Cl1 O4 Sb2 Y1 [#123] | r2SCAN | B<sub>0</sub> 85 GPa
Co1 Fe2 Ni1 [#123], on the lattice of Fe2NiPt | EAM (force field) | B<sub>0</sub> 124 GPa
Al1 Li1 Se4 Zn2 [#82], on the lattice of LiCd2AlSe4 | HSE06 | B<sub>0</sub> 31 GPa
Am1 Br2 [#14] | r2SCAN | B<sub>0</sub> 20 GPa
ordered Ba<sub>0.5</sub>Sr<sub>0.5</sub>Cd [#160] | PBEsol | B<sub>0</sub> 15 GPa
B1 In6 Sb7 [#146] | PBEsol | B<sub>0</sub> 47 GPa
HfTi2N3 [P21/m] | MACE-MPA-0 (machine-learned potential) | B<sub>0</sub> 254 GPa
Fe5 Ge1 V4 [#123] | PET-OMat-S (machine-learned potential) | B<sub>0</sub> 186 GPa